Calculated properties

Within r²SCAN, Y incorporated on the Hf sublattice (Y_{Hf}) in ferroelectric orthorhombic hafnium(IV) oxide (N↑ − N↓ equivalent to 1 μB at q = 0 and 0 μB at q = -1) (remark: the same atoms are lower as another defect; from an extrapolated curve; such values missed their lab check) is found to have a relaxation energy in charge state 0, from the equilibrium geometry of charge state -1 of 0.76 eV and a S (q = 0, from the q = -1 geometry) of 27. Nb incorporated on the Si sublattice (Nb_{Si}) in α-quartz silicon(IV) oxide [P3₂21] (N↑ − N↓ equivalent to 0 μB at q = +1 and 1 μB at q = 0) was studied in DD-r2SCAN (remark: such values missed their lab check), where its relaxation energy in charge state +1, from the equilibrium geometry of charge state 0 equals 1.60 eV, its S (q = +1, from the q = 0 geometry) equals 42, its ħω_eff, charge state q = +1, along the +1/0 configuration coordinate equals 33 meV, its relaxation energy in charge state 0, from the equilibrium geometry of charge state +1 equals 1.46 eV, its S (q = 0, from the q = +1 geometry) equals 36 and its ħω_eff, charge state q = 0, along the +1/0 configuration coordinate equals 34 meV. Within HISS, B on a lattice site next to In on a lattice site (B_{Si}–In_{Si}) in elemental silicon (N↑ − N↓ equivalent to 1 μB at q = -1 and 0 μB at q = -2) (remark: the pair isn't bound at some charges; such values missed their lab check) is found to have a relaxation energy in charge state -1, from the equilibrium geometry of charge state -2 of 0.19 eV, a S (q = -1, from the q = -2 geometry) of 8.3, a ħω_eff, charge state q = -1, along the -1/-2 configuration coordinate of 23 meV, a relaxation energy in charge state -2, from the equilibrium geometry of charge state -1 of 0.23 eV, a S (q = -2, from the q = -1 geometry) of 8.0 and a ħω_eff, charge state q = -2, along the -1/-2 configuration coordinate of 29 meV. A C interstitial (Cᵢ) in germanium (N↑ − N↓ equivalent to 1 μB at q = +1 and 0 μB at q = 0) was studied in DD-r2SCAN (remark: the spin is unsure; such values missed their lab check), where its relaxation energy in charge state +1, from the equilibrium geometry of charge state 0 equals 0.25 eV, its S (q = +1, from the q = 0 geometry) equals 12, its ħω_eff, charge state q = +1, along the +1/0 configuration coordinate equals 20 meV, its relaxation energy in charge state 0, from the equilibrium geometry of charge state +1 equals 0.12 eV, its S (q = 0, from the q = +1 geometry) equals 8.4 and its ħω_eff, charge state q = 0, along the +1/0 configuration coordinate equals 14 meV.